DFT results

Compound	Symmetry	Functional	Lowest Γ-point phonon frequency excluding acoustic modes (imaginary reported as negative) [1/cm]
Ni2Al	#139	GGA-PBEsol	205.8
CaLaAgSeTe2	#63	PET-OMat-S (machine-learned potential)	38.35